carbon ditelluride (CTe2) (R-3m)
functional: r²SCAN+D3(BJ)
C44: 1.23 GPa

MgCuCl3 (R-3)
functional: PET-OMAD-S (machine-learned potential)
C44: 1.37 GPa
Hill-averaged Poisson ratio: 0.314

CeIrGa3 (I4mm)
functional: SevenNet-0 (machine-learned potential)
remark: doubtful: it relaxed to a cell whose proportions differ from the given one's by over 8%
C44: 17.28 GPa
Hill-averaged Poisson ratio: 0.398
polycrystalline longitudinal elastic wave velocity v_l: 3.617 km s⁻¹
polycrystalline transverse sound velocity: 1.492 km s⁻¹
θ_D from the mean sound velocity: 186.3 K

VPtSSe3 (P3m1)
functional: rVV10
remark: doubtful: the cell is unstable against strain in DFT
C44: 17.80 GPa
Hill-averaged Poisson ratio: 0.332

In4SiC4 (P63mc)
functional: r²SCAN
C44: 59.43 GPa
Hill-averaged Poisson ratio: 0.268
polycrystalline longitudinal elastic wave velocity v_l: 5.567 km s⁻¹
polycrystalline transverse sound velocity: 3.135 km s⁻¹
θ_D from the mean sound velocity: 415.4 K

Zr2Ir2InAl (P-6m2)
functional: PET-OMAD-S (machine-learned potential)
C44: 20.28 GPa
Hill-averaged Poisson ratio: 0.405
polycrystalline longitudinal elastic wave velocity v_l: 4.247 km s⁻¹
polycrystalline transverse sound velocity: 1.695 km s⁻¹
θ_D from the mean sound velocity: 220.8 K

InTlF6 (R-3), fixed BiTlF6 cell
functional: PET-MAD-S 1.6 (machine-learned potential)
C44: 30.90 GPa
Hill-averaged Poisson ratio: 0.012
polycrystalline longitudinal elastic wave velocity v_l: 2.793 km s⁻¹
polycrystalline transverse sound velocity: 1.962 km s⁻¹
θ_D from the mean sound velocity: 247.5 K

NiAl2B2 (P4/mbm)
functional: SevenNet-0 (machine-learned potential)
C44: 30.46 GPa
Hill-averaged Poisson ratio: 0.333
polycrystalline longitudinal elastic wave velocity v_l: 6.607 km s⁻¹
polycrystalline transverse sound velocity: 3.306 km s⁻¹
θ_D from the mean sound velocity: 512.2 K

Zr2AuNiCu2In2 (P-4m2)
functional: PET-OMat-S (machine-learned potential)
C44: 67.87 GPa
Hill-averaged Poisson ratio: 0.336
polycrystalline longitudinal elastic wave velocity v_l: 4.338 km s⁻¹
polycrystalline transverse sound velocity: 2.154 km s⁻¹
θ_D from the mean sound velocity: 278.7 K

calcium metaborate (CaB2O4) (I4/m)
functional: MACE-MPA-0 (machine-learned potential)
C44: 25.93 GPa
Hill-averaged Poisson ratio: 0.206
polycrystalline longitudinal elastic wave velocity v_l: 6.700 km s⁻¹
polycrystalline transverse sound velocity: 4.075 km s⁻¹
θ_D from the mean sound velocity: 612.0 K

Fe5Co3 (I4/mmm)
functional: MACE-MPA-0 (machine-learned potential)
C44: 139.8 GPa
Hill-averaged Poisson ratio: 0.283
polycrystalline longitudinal elastic wave velocity v_l: 6.677 km s⁻¹
polycrystalline transverse sound velocity: 3.671 km s⁻¹
θ_D from the mean sound velocity: 536.5 K

aluminum monoxide (AlO) (P41212)
functional: MACE-MPA-0+D3(BJ) (machine-learned potential)
C44: 48.73 GPa
Hill-averaged Poisson ratio: 0.341

BaAg2GeSi (I4mm)
functional: PET-OMat-S (machine-learned potential)
C44: 41.47 GPa
Hill-averaged Poisson ratio: 0.265
polycrystalline longitudinal elastic wave velocity v_l: 3.884 km s⁻¹
polycrystalline transverse sound velocity: 2.196 km s⁻¹
θ_D from the mean sound velocity: 256.3 K

Y3Ni2Au3 (P-62m)
functional: MACE-MPA-0 (machine-learned potential)
C44: 43.13 GPa
Hill-averaged Poisson ratio: 0.313
polycrystalline longitudinal elastic wave velocity v_l: 3.764 km s⁻¹
polycrystalline transverse sound velocity: 1.965 km s⁻¹
θ_D from the mean sound velocity: 240.1 K

IrRuZnGa (F-43m)
functional: GGA-PBEsol
C44: 130.8 GPa
Hill-averaged Poisson ratio: 0.317
polycrystalline longitudinal elastic wave velocity v_l: 5.250 km s⁻¹
polycrystalline transverse sound velocity: 2.719 km s⁻¹
θ_D from the mean sound velocity: 381.4 K

SrCu3 (R-3m)
functional: PET-OMat-S (machine-learned potential)
C44: 12.18 GPa
Hill-averaged Poisson ratio: 0.314
polycrystalline longitudinal elastic wave velocity v_l: 3.807 km s⁻¹
polycrystalline transverse sound velocity: 1.983 km s⁻¹
θ_D from the mean sound velocity: 243.3 K

Ga4Al3SbAs6 (R3m)
functional: SevenNet-l3i5+D3(BJ) (machine-learned potential)
C44: 23.33 GPa
Hill-averaged Poisson ratio: 0.320
empirically predicted hardness H_V: 3.989 GPa
polycrystalline longitudinal elastic wave velocity v_l: 4.634 km s⁻¹
polycrystalline transverse sound velocity: 2.387 km s⁻¹
θ_D from the mean sound velocity: 276.6 K

Sc3Cd2In (P4/mmm)
functional: PET-OMat-S (machine-learned potential)
C44: 59.17 GPa
Hill-averaged Poisson ratio: 0.302

Ti2Te (P63/mmc)
functional: PET-MAD-S 1.6 (machine-learned potential)
C44: 75.67 GPa
Hill-averaged Poisson ratio: 0.246
polycrystalline longitudinal elastic wave velocity v_l: 5.417 km s⁻¹
polycrystalline transverse sound velocity: 3.144 km s⁻¹
θ_D from the mean sound velocity: 382.1 K

Sr2CoPd3Zn4 (P-4m2)
functional: PET-OMat-S (machine-learned potential)
C44: 22.16 GPa
Hill-averaged Poisson ratio: 0.375
polycrystalline longitudinal elastic wave velocity v_l: 3.740 km s⁻¹
polycrystalline transverse sound velocity: 1.673 km s⁻¹
θ_D from the mean sound velocity: 207.7 K

La5P4Sb (R-3m)
functional: SevenNet-l3i5 (machine-learned potential)
C44: 46.58 GPa
Hill-averaged Poisson ratio: 0.290
polycrystalline longitudinal elastic wave velocity v_l: 4.648 km s⁻¹
polycrystalline transverse sound velocity: 2.526 km s⁻¹
θ_D from the mean sound velocity: 273.2 K

MgCd3SSe3 (P3m1)
functional: PET-OMat-S (machine-learned potential)
C44: 14.38 GPa
Hill-averaged Poisson ratio: 0.344
polycrystalline longitudinal elastic wave velocity v_l: 3.816 km s⁻¹
polycrystalline transverse sound velocity: 1.860 km s⁻¹
θ_D from the mean sound velocity: 204.4 K

Mg2Ga2Te2Se3 (P-3m1)
functional: optPBE-vdW
C44: 10.06 GPa
Hill-averaged Poisson ratio: 0.289

Hf4SnC3 (P63/mmc)
functional: PET-OMAD-S (machine-learned potential)
C44: 112.3 GPa
Hill-averaged Poisson ratio: 0.231
polycrystalline longitudinal elastic wave velocity v_l: 5.037 km s⁻¹
polycrystalline transverse sound velocity: 2.979 km s⁻¹
θ_D from the mean sound velocity: 401.4 K